Simulation summary

low-density a-InGaZnO4 (ρ = 5.24 g/cm³), O atom (of a hydroxyl; neighbours Ga at 1.85 Å (which has 4 O), In at 2.15 Å (3 O); H at 0.998 Å; 1.0 Å from the defect) at interstitial H (charge -1; as a hydroxyl; nearest metals Ga at 2.5 Å, Zn at 2.5 Å, In at 2.7 Å, Zn at 3.0 Å and In at 3.1 Å) by HSE06 ΔSCF on r²SCAN geometries (remark: a learned potential made the glass; it may ionize in a larger cell; metals trap two of the electrons, and in HSE06 such forms are almost never as stable as charge +1; includes a lasting rearrangement of the glass; without the cell's charged background, about 0.2 eV higher per unit of positive charge) -> O 1s core-level shift (CLS) from the mean O binding energy in the pristine film 0.72 eV